Meep, on r2SCAN predicts that TmTe5 in Cmcm has a polarization extinction ratio (PER) of the wire grid at 365 nm of 17.5 dB and a wire-grid transmission for the passed polarisation at 365 nm of 65 %. Meep, on r2SCAN gives Y5Ge2Te2 in Cmce a polarization extinction ratio (PER) of the wire grid at 365 nm of 21.1 dB and a wire-grid transmission for the passed polarisation at 365 nm of 67 %. an index that was given by hand predicts that MgPd4 in I4/m (gap: HSE06, wavelength: 365, period: 100, width: 30, height: 150) (remark: with an index that was given by hand) has a polarization extinction ratio (PER) of the wire grid at 365 nm of 20.4 dB, a wire-grid transmission for the passed polarisation at 365 nm of 64 %, an index of refraction of the film at 365 nm of 1.51 and an imaginary refractive index k of the film at 365 nm of 2.49. Meep, on r2SCAN predicts that CoSn in P6/mmm has a polarization extinction ratio (PER) of the wire grid at 365 nm of 33.7 dB and a wire-grid transmission for the passed polarisation at 365 nm of 64 %. Meep, on r2SCAN predicts that Zr3Mn4Si4 in Immm has a polarization extinction ratio (PER) of the wire grid at 365 nm of 31.1 dB and a wire-grid transmission for the passed polarisation at 365 nm of 65 %. Meep, on r2SCAN+rVV10 gives BaPtBi in P-6m2 a polarization extinction ratio (PER) of the wire grid at 365 nm of 21.8 dB and a wire-grid transmission for the passed polarisation at 365 nm of 67 %. Meep, on r2SCAN predicts that Ni7Pt in Fm-3m has a polarization extinction ratio (PER) of the wire grid at 365 nm of 23.6 dB and a wire-grid transmission for the passed polarisation at 365 nm of 70 %. Meep, on r2SCAN predicts that Hf5MnZn4 in P4/mmm has a polarization extinction ratio (PER) of the wire grid at 365 nm of 34.4 dB and a wire-grid transmission for the passed polarisation at 365 nm of 65 %. Meep, on r2SCAN+D4 predicts that ZnAl2 in P-3m1 has a polarization extinction ratio (PER) of the wire grid at 365 nm of 31.3 dB and a wire-grid transmission for the passed polarisation at 365 nm of 87 %. Meep, on r2SCAN+U with the gap of HSE06 predicts that BiV5O10 in P1 has a polarization extinction ratio (PER) of the wire grid at 365 nm of 10.4 dB and a wire-grid transmission for the passed polarisation at 365 nm of 76 %. Meep, on r2SCAN predicts that B2 TiCo has a polarization extinction ratio (PER) of the wire grid at 365 nm of 41.2 dB and a wire-grid transmission for the passed polarisation at 365 nm of 65 %. Meep, on r2SCAN with the gap of HSE06 predicts that tetragonal WO3 in P4/nmm has a polarization extinction ratio (PER) of the wire grid at 365 nm of 6.9 dB and a wire-grid transmission for the passed polarisation at 365 nm of 83 %.